Computed values

rhombohedral bismuth niobium sulfide (BiNb2S4) [R-3m] by optB88-vdW => volume 21 Å³/atom
chalcopyrite copper gallium telluride by DD-r2SCANH with spin-orbit coupling => calculated band gap 1.0 eV; vs experiment: band gap = 1.23 eV (chalcopyrite)
orthorhombic iron cobalt germanide (Fe2CoGe) [Cmcm] by r²SCAN => bulk modulus 142 GPa
NbMo2O3 [P4/mmm] by GGA-PBEsol => density 7.92 g/cm³, energy above competing phases 219 meV/atom, states at Fermi level 0.82 per eV per atom
T2-Al2C2Mg, (0001) slab, against: water by r2SCAN+rVV10 => semilocal ionisation energy 3.90 eV, semilocal electron affinity 1.78 eV
tetragonal lanthanum ruthenium osmium silicide (LaRuOsSi2) [I-4m2], (001) slab by r²SCAN => work function 2.0 eV
K4SnSe4 [P-43n] by r2SCAN+rVV10 => density 3.23 g/cm³, energy above competing phases -42 meV/atom, cohesive energy 3.20 eV/atom; vs experiment: K4SnSe4 (orthorhombic): density = 3.13 g/cm³ (single crystal, calculated from X-ray cell)
monoclinic C2GeSc6Se3 [C2/m] by r²SCAN => formation energy -1.3 eV/atom
tetragonal tantalum tungsten antimonide (Ta14W2Sb) [I4/mmm] by r2SCAN+rVV10 => calculated band gap 0.0 eV
monoclinic calcium yttrium scandium oxide (Ca3YSc8O16) [Pm] by r²SCAN => shear modulus 92 GPa, Young's modulus 231 GPa
cubic titanium ruthenium telluride (TiRuTe) [F-43m], (111) slab by r²SCAN (remark: may be polar) => surface energy 1.6 J/m2
tetragonal InO6TeTl [P-421m] by HSE => calculated band gap 1.1 eV
LiTeOF5 [P-1] by HSE => calculated least direct gap 5.52 eV, calculated band gap with spin-orbit coupling 5.48 eV
MgIn4Al2SiP8 [P2] by r2SCAN+rVV10 => calculated band gap 1.6 eV
hexagonal GeInLa2RbTe2 [P63/mmc], (0001) slab by r2SCAN+rVV10 (remark: perhaps lowered by a distortion) => surface energy 0.6 J/m2
cubic neodymium pyrogermanate [Fd-3m], (111) slab by r²SCAN (remark: may be polar) => surface energy 1.4 J/m2
monoclinic Cd2GaGe2InN6 [P21] by DD-r2SCANH with spin-orbit coupling => excess of the least direct gap over the band gap by DD-r2SCANH 0.00 eV
tetragonal intermetallic Pd2AgHg [P4/mmm], (111) slab, sites: 1 by RPA, on RPBE's structures => adsorption energy of O in the RPA 1.88 eV, adsorption energy of OH in the RPA 0.80 eV, adsorption energy of O less that of OH in the RPA 1.08 eV
cubic intermetallic LaTi26Tc27 [Pm-3m] by r²SCAN => bulk modulus 210 GPa
monoclinic zinc pyrophosphate [C2/c] by r²SCAN => density 4.15 g/cm³, energy above competing phases 6 meV/atom, cohesive energy 4.87 eV/atom; vs experiment: density = 4.1 g/cm³ (α, directly measured density)
monoclinic copper oxide (Cu5O6) [C2/m], (100) slab by r2SCAN+U+rVV10 => work function 6.5 eV
Ca2GaNbO6 [P21/c], (010) surface by r²SCAN => ionization energy 7.1 eV
monoclinic C12Hf23MgN12 [Pm] by r²SCAN => net magnetic moment 0.0 μB/atom
Tb2Ge2O7 [Fd-3m] by HSE (remark: 4f levels left out) => calculated band gap 5.0 eV
triclinic Cu15Ga15SrTe32Zn [P1] by HSEsol => calculated band gap 1.4 eV
triclinic CrF16La16Ni7O24 [P-1] by r2SCAN+U (remark: the magnetic order is undecided) => net magnetic moment 0.1 μB/atom
hexagonal intermetallic Ti5MoSn3 [P63/mcm], neutral Mo vacancy by r2SCAN with the RPA's correction => energy of a vacancy of Mo with the RPA's correction 0.22 eV
Ni16Ge15Bi [Pm] by r²SCAN => density 8.47 g/cm³, energy above competing phases 40 meV/atom, cohesive energy 4.43 eV/atom, states at Fermi level 0.35 per eV per atom
CaMgS2 [Pmmn] by r²SCAN => static dielectric constant 20
hexagonal cobalt(II) telluride [P63/mmc], (20-21) slab by r²SCAN => surface energy 0.6 J/m2
rhombohedral terbium iron iodide (Tb7FeI12) [R-3] by HSE (remark: 4f levels left out) => calculated band gap 0.4 eV
monoclinic indium gallium phosphide (InGa2P3) [Cc] by r²SCAN => density 4.38 g/cm³, energy above competing phases 15 meV/atom, cohesive energy 3.50 eV/atom